Computed values

HISS predicts that an O vacancy with added NH near the interface of orthorhombic HfO₂(100) on amorphous SiO₂ (0.7 Å into the orthorhombic HfO2 from interface 1) (remark: one site in one model; a lower state of another sort isn't counted; the passivant doesn't stay bonded at the defect; its depth differs with its charge; not checked against measurements) has a binding energy (positive if bound) relative to a free NH radical (charge +2 before and after) of 2.01 eV.